Formula  Space group  Functional  Density of states at the Fermi level with spin-orbit coupling [per eV per atom]
orthorhombic Sc$_3$Pt$_4$In  Pmma  r2SCAN meta-GGA  0.43
cubic NiPtCuSn  F$\bar{4}$3m  r2SCAN meta-GGA  0.47